Crystal & Symmetry & System & Method & Remark & Substitution energy [eV] \\
\hline
Ga$_2$AlN$_3$ & P6$_3$mc, No. 186 & lead atom occupying a gallium lattice site (Pb$_{Ga}$) (site 1 of 2), 1-in-12 replacement & PBE+D3(BJ) & doubtful: it includes the strain energy of another functional's geometry & 4.4 \\
AlB$_6$N$_7$ & R3, No. 146 & carbon atom occupying a nitrogen lattice site (C$_{N}$) (site 2 of 3), 1-in-28 replacement & DFT-LDA & doubtful: it includes the strain energy of another functional's geometry & 5.2 \\